compound  symmetry  method  mean atomic volume [Å³/atom]
YPd2Cd  Fm-3m  r2SCAN  19
NiRuSbO6  P-421m  r2SCAN+U  11
LuBiSe3  Cmc21  r2SCAN+rVV10  28
Cr3MoS6  R-3  r2SCAN  18